Calculated properties

dhcp Al in P63/mmc, neutral Al vacancy (site 2 of 2), 36-atom cell, from the pure elements by LAK (remark: doubtful: it includes the strain energy of another functional's geometry) -> defect formation energy 0.93 eV
Al6As2PSb3 in P31m by r²SCAN -> cell volume per atom 25.6 A^3/atom
rocksalt ZrN in #225 by rev-vdW-DF2 -> DOS near EF (about ±0.2 eV) 0.332 states/eV per atom, average Fermi velocity 10.25 10⁵ m/s
Ge2Y2Te5 in #164, neutral interstitial Y, simulation box of 36 atoms by WC (remark: doubtful) -> calculated largest energy gap near the Fermi level 0.731 eV
MgZnTe2 (magnesium zinc telluride) in #156, (11-20)-oriented surface, 8.8 Å thick film by LDA (remark: doubtful: it includes the strain energy of another functional's geometry) -> surface energy σ 0.36 J m⁻²
CoNiGeSi in #4, (100)-oriented surface, 4.5 Å thick film by r²SCAN (remark: doubtful: it includes the strain energy of another functional's geometry) -> surface energy σ 1.04 J m⁻²
Mg4SeTe3 in #8, (010)-oriented surface, 11.3 Å thick film by LDA (remark: doubtful: it includes the strain energy of another functional's geometry) -> surface energy σ 0.43 J m⁻²
Al3PAs2 in #156, neutral vacant As site (site 1 of 2), simulation box of 54 atoms by LDA (remark: doubtful: the moment doesn't fit the electron count, so bands are partly filled on this k-mesh) -> total magnetization of the cell 0.772 μ_B, highest spin magnetic moment among all atomic sites 0.045 μ_B